Computed values

Formula	System	Theory	Remark	Initial-state ΔBE(O 1s) vs. the O mean in the defect-free film [eV]	Defect-induced initial-state shift in the O 1s binding energy of the same atom [eV]
a-InGaZnO₄ obtained at a quenching rate of 3 K ps⁻¹	O atom (bonded to 1 Ga and 2 Zn; to 1 Ga and 3 Zn without the defect; 1.70 Å from the defect) at interstitial H (charge +1; as a hydroxyl; nearest metals Zn at 2.5 Å, In at 2.6 Å, Ga at 2.9 Å, Zn at 2.9 Å and Zn at 3.1 Å)	r2SCAN	not checked against measurements; a learned potential made the glass; includes a lasting rearrangement of the glass; without the cell's charged background, about 0.2 eV higher per unit of positive charge; with the core hole its sign may differ	0.30	-0.41